substitutional Pd at a site 2.2 Å below the Ti(0001) surface by rev-vdW-DF2 (remark: magnetic, but relaxed without spin) -> signed vertical distance of Pd above the clean slab's top atoms -2.38 angstrom, Pd displacement from the ideal lattice site 0.24 angstrom, distance from the palladium atom to its nearest titanium neighbor 2.66 angstrom, Pd Bader charge -1.84 e, maximal displacement magnitude among host atoms 0.32 angstrom